Relaxed structures from a DFT study of a free-standing (001) film of 6 cation layers cut from tetragonal (P42/nmc) ZrO2; indexed on a 3.6 × 3.6 × 5.2 Å cell, with 4 H2O taken up on each face per 26 Å² cell

They can include metastable forms, forms that only their symmetry keeps from distorting, and reference structures, such as a clean host or a free molecule. Many lattices were held, and may come from another functional. Learned potentials proposed many of the starting structures, and made any amorphous part.

A film (16 H, 32 O and 12 Zr atoms), relaxed in r2SCAN+rVV10:
60
Lattice="5.0837 0 0 0 5.0837 0 0 0 35.2" pbc="T T F"
H 2.957 2.737 7.025
H 0.329 2.561 7.146
O 1.283 2.516 7.404
O 3.85 2.824 7.405
H 1.353 1.761 8.01
H 3.73 3.315 8.254
H 1.332 3.968 8.356
H 4.023 1.493 8.833
O 1.4 4.807 8.879
H 0.49 0.056 9.101
O 4.26 1.066 9.676
O 3.65 3.594 9.931
H 2.383 2.543 10.069
O 1.652 1.902 10.264
Zr 2.663 0.002 10.822
Zr 4.939 2.569 11.161
O 0.916 4.39 11.616
O 3.598 1.278 12.215
O 3.656 3.833 12.488
O 0.912 1.836 12.934
Zr 5.019 0.014 13.483
Zr 2.624 2.534 13.806
O 1.619 4.361 14.333
O 4.002 1.267 14.851
O 3.995 3.812 15.089
O 1.62 1.815 15.573
Zr 2.631 5.074 16.123
Zr 5.003 2.535 16.44
O 0.93 4.357 16.985
O 3.632 1.27 17.486
O 3.632 3.812 17.714
O 0.93 1.815 18.216
Zr 5.003 5.077 18.76
Zr 2.631 2.533 19.076
O 1.621 4.358 19.627
O 3.994 1.271 20.111
O 4.003 3.81 20.349
O 1.619 1.821 20.867
Zr 2.624 5.078 21.394
Zr 5.019 2.558 21.718
O 0.912 4.38 22.266
O 3.656 1.294 22.712
O 3.598 3.823 22.985
O 0.917 1.852 23.585
Zr 4.941 0.03 24.037
Zr 2.665 2.546 24.377
O 1.654 4.448 24.935
H 2.385 0.005 25.129
O 3.651 1.055 25.269
O 4.262 3.611 25.523
H 0.494 2.604 26.098
O 1.404 2.272 26.319
H 4.025 4.04 26.366
H 1.336 1.432 26.842
H 3.735 0.783 26.946
H 1.358 4.315 27.178
O 3.856 0.296 27.798
O 1.288 5.067 27.787
H 0.335 0.026 28.048
H 2.963 0.205 28.175
